Calculated properties

Formula; Space group; Case; Theory; K_0 [GPa]
Ru2PtNiAl4 intermetallic; P4mm; at the lattice parameters of Ru2CoNiAl4; MACE-MPA-0 (machine-learned potential); 256
tungsten phosphide (W2P3); C2/m; -; PET-OMat-S (machine-learned potential); 127
BaSr2MgTe4; P2/m; -; DFT-PBEsol; 37
In4Ag3CdLa4Mg4; P-43m; -; DFT-PBEsol; 58